Computed values

At the RPBE//rev-vdW-DF2 level, Pt(111): AlH(acac)* -> AlH* + acac* (acac: acetylacetonate) (remark: this method puts whole depositions too far uphill; a pose with a barely broken bond is lower) shows an energy of reaction with all species adsorbed separately of 1.19 eV.